DFT results

At the DFT-PBEsol level, Sr2In2O5 (space group Ima2) (on the lattice of Ba2In2O5) shows an electron band mass of 0.25 m_0. At the DFT-PBEsol level, high-temperature clinoenstatite (magnesium metasilicate) (-1% uniaxial strain along [010]) shows an electron band mass of 0.43 m_0. At the PBE+U level, HfTi3O8 (space group #65) (+3% biaxial strain in the (100) plane, other dimensions held) shows an electron band mass of 1.18 m_0. According to PBE+D3, RbKBrI (space group #123) (+3.6% biaxial strain in the (001) plane, other dimensions held) has an electron band mass of 0.38 m_0. At the r2SCAN+rVV10 level, Ag2SiO3 (silver metasilicate) (space group #63) (remark: doubtful: it relaxed to a cell whose proportions differ from the given one's by over 8%) shows an electron band mass of 0.69 m_0. At the GFN1-xTB (tight binding) level, GeSi5 (space group P3m1) (-1% uniaxial strain along [0001]) shows an electron band mass of 0.32 m_0. At the DFT-PBE level, tetragonal BaTiO3 (space group P4mm) (-0.8% uniaxial strain along [001]) shows an electron band mass of 0.65 m_0. Experimentally, BaTiO3 (P4mm) has an electron mass of 6.5 m_e (n-type). According to r2SCAN+rVV10, GaBN2 (space group #187) has an electron band mass of 0.77 m_0. According to DFT-PBEsol, LiInSnO4 (space group #26) has an electron band mass of 0.27 m_0. At the DFT-PBEsol level, GeSiO4 (space group C2221) (-1% uniaxial strain along [001]) shows an electron band mass of 0.52 m_0. According to PW91, Ba2SrO3 (space group #164) has an electron band mass of 0.51 m_0. At the LDA+U+SOC level, half-Heusler TiCoSb (space group F-43m) (at 4 GPa) shows an electron band mass of 1.67 m_0.